{"compound": "HfW2VO8", "space_group": "P2/m", "method": "GGA-PBEsol", "density [g/cm³]": 8.860, "mean distance to the nearest neighbour [Å]": 1.974, "lattice constant a [Å]": 4.669, "lattice constant b [Å]": 3.143, "lattice constant c [Å]": 9.263, "β of the conventional cell [°]": 90.42}
{"compound": "Ni2Ge", "space_group": "P63/mmc, hexagonal", "method": "TPSS", "density of states within about 0.2 eV of the Fermi level [states/eV per atom]": 0.607}
{"compound": "SnPbAu4P4", "space_group": "Amm2, orthorhombic", "method": "GGA-PBE", "density [g/cm³]": 9.614, "mean distance to the nearest neighbour [Å]": 2.411, "lattice constant a [Å]": 11.32, "lattice constant b [Å]": 3.283, "lattice constant c [Å]": 11.51, "mean distance from the Sn site to its first shell of neighbours [Å]": 2.866}
{"compound": "HgCdTe2", "space_group": "P-4m2, tetragonal", "method": "MS2", "remark": "doubtful: the gap is so narrow that the bands may be crossed or inverted", "computed smallest direct gap [eV]": 0.026}
{"compound": "TiZr3O8", "space_group": "Amm2, orthorhombic", "method": "HSE", "computed band gap [eV]": 4.38}
{"compound": "AlGaP2", "space_group": "R3m, rhombohedral", "system": "biaxially strained by +3.6% in the (0001) plane", "method": "GGA-PBEsol", "volume [Å³ per atom]": 21.4}
{"compound": "InPd2", "space_group": "P63/mmc, hexagonal", "system": "under 6 GPa pressure", "method": "GGA-PBE", "lattice constant a [Å]": 4.529, "lattice constant c [Å]": 5.580, "density [g/cm³]": 10.98, "mean distance to the nearest neighbour [Å]": 2.673, "mean distance from the In site to its 11 nearest neighbours [Å]": 2.837}
{"compound": "HgMn3S3Se", "space_group": "Pm, monoclinic", "method": "GGA-PBE", "hole mass (harmonic mean over directions) [m_e]": 0.329, "largest spin moment on one atom [μB]": 4.593}
{"compound": "GaIn2PAs2", "space_group": "Immm, orthorhombic", "system": "under 1 GPa pressure", "method": "GGA-PBEsol", "density of states within about 0.2 eV of the Fermi level [states/eV per atom]": 0.524}
{"compound": "Al2SeS", "space_group": "P-6m2, hexagonal", "system": "(0001) in-plane biaxial strain of -3.6%, no out-of-plane cell relaxation", "method": "GW (G0W0@PBE)", "computed band gap [eV]": 2.22}
{"compound": "ZrGeO4", "space_group": "P21/c, monoclinic", "method": "GGA-PBEsol", "formation energy [eV per atom]": -2.52}
{"compound": "ScInSe2Te", "space_group": "R3m", "method": "r2SCAN+rVV10", "lowest optical phonon at the zone centre (negative if imaginary) [cm⁻¹]": 17.98}
{"compound": "MoTiN2", "space_group": "P63/mmc, hexagonal", "system": "under 12 GPa pressure", "method": "r²SCAN", "density of states within about 0.2 eV of the Fermi level [states/eV per atom]": 0.585}
{"compound": "BiLa2", "space_group": "I4/mmm, tetragonal", "system": "biaxially strained by +2.25% in the (001) plane", "method": "MACE-MPA-0 (machine-learned potential)", "energy relative to the unstrained cell [meV/atom]": 8.241, "mean in-plane stress, positive in tension [GPa]": 1.622}
{"compound": "TiTaNbC3", "space_group": "I4mm", "system": "+0.8% biaxial strain in the (001) plane", "method": "r²SCAN", "density of states within about 0.2 eV of the Fermi level [states/eV per atom]": 0.321, "energy relative to the unstrained cell [meV/atom]": 3.069, "mean in-plane stress, positive in tension [GPa]": 5.550}
{"compound": "CoPtOSe", "space_group": "R3m, rhombohedral", "method": "GGA-PBEsol", "formation energy [eV per atom]": -0.35}